Computed values

With DFT-r2SCAN, we obtain for ScB3C (Cmmm) an E_form of -0.39 eV per atom.

With DFT-r2SCAN, we obtain for NbMoB (Cmcm) a density of 8.59 g/cm^3, an energy above the lowest-energy combination of other phases of 42 meV per atom, a cohesive energy of the solid of 6.64 eV per atom and a Fermi-level density of states of 0.38 per eV per atom.

With DFT-PBE, we obtain for Sr2IrH5 (P4/nmm) an E_form of -0.59 eV per atom.

Calculations on SnRuTe (Pmn21) with DFT-r2SCAN yield an E_form of -0.25 eV per atom.

Calculations on K2CrP2 (Ibam) with DFT-HSE06 yield a calculated E_gap of 0.71 eV.

With DFT-PBE, we obtain for NaH4F5 (I41/a) a V/N of 11.2 Å3/atom.

Calculations on ScCo6Ge6 (P6/mmm) with DFT-r2SCAN yield a V/N of 12.8 Å3/atom.

With DFT-PBE, we obtain for Fe2WO6 (P42/mnm) a total magnetic moment per atom of 0.00 μ_B/atom.

With r2SCAN+rVV10, we obtain for EuBiO2Br2 (P4mm) an E_form of -2.02 eV per atom.

Calculations on Na4Cu2S3 (C2/m) with DFT-HSE06 yield a calculated E_gap of 2.48 eV.

Calculations on half-Heusler DyAuSn with DFT-r2SCAN (remark: 4f moments left out) yield a total magnetic moment per atom of 0.00 μ_B/atom.

With DFT-r2SCAN, we obtain for PrAu4Bi (F-43m) a density of 14.42 g/cm^3, an energy above the lowest-energy combination of other phases of 51 meV per atom and a Fermi-level density of states of 0.19 per eV per atom.

With r2SCAN+rVV10, we obtain for K2NiS2 (Immm) a density of 3.01 g/cm^3, an energy above the lowest-energy combination of other phases of -13 meV per atom and a cohesive energy of the solid of 3.62 eV per atom.

Calculations on BaHfSe3 (Cmcm) with r2SCAN+rVV10 yield a V/N of 27.0 Å3/atom.

With DFT-r2SCAN, we obtain for Y2Fe5Ni3B2 (P6mm) a density of 7.03 g/cm^3, an energy above the lowest-energy combination of other phases of 21 meV per atom, a cohesive energy of the solid of 5.11 eV per atom and a Fermi-level density of states of 0.39 per eV per atom.

With DFT-PBE, we obtain for La3Ti4O12 (Amm2) a shear elastic modulus of 83 GPa and an elastic modulus (E) of 213 GPa.

Calculations on LiLuGeO4 (Cmcm) with DFT-r2SCAN yield a calculated E_gap of 3.88 eV.

Calculations on Re9Cu3Al8 (I4/mmm) with DFT-r2SCAN yield a V/N of 13.9 Å3/atom.

With r2SCAN+rVV10, we obtain for BiAu3I4Br2 (P-1) a total magnetic moment per atom of 0.00 μ_B/atom.

Calculations on Na2Mn3C9Cl8 (P-3m1) with r2SCAN+rVV10 yield a V/N of 17.5 Å3/atom.

With DFT-r2SCAN, we obtain for LiSbS2 (C2/m) a V/N of 22.5 Å3/atom.

With DFT-PBE, we obtain for GdRhF6 (R-3) a total magnetic moment per atom of 0.88 μ_B/atom.

Calculations on YAuO2 (R-3m) with DFT-HSE06 yield a calculated E_gap of 3.58 eV.

Calculations on Y2Ti2O5S2 (I4/mmm) with DFT-r2SCAN yield a density of 4.25 g/cm^3, an energy above the lowest-energy combination of other phases of -34 meV per atom and a cohesive energy of the solid of 6.63 eV per atom.